Simulation summary

## amorphous InGaZnO4 (cooled at 270 K/ps), O atom (bonded to 2 Ga and 1 Zn; 2.48 Å from the defect) at interstitial H (charge -1; as H on metal; nearest metals Ga at 1.7 Å, In at 2.3 Å, Ga at 2.5 Å, Ga at 2.6 Å and Zn at 3.1 Å)
r2SCAN meta-GGA results
remark: not checked against measurements; a learned potential made the glass; usually not the lowest form at this charge; without the cell's charged background, about 0.2 eV higher per unit of positive charge; with the core hole its sign may differ
initial-state O 1s binding-energy shift (relative to its element's mean in the defect-free film): 0.03 eV
initial-state O 1s binding-energy shift (relative to the same atom without the defect): -0.45 eV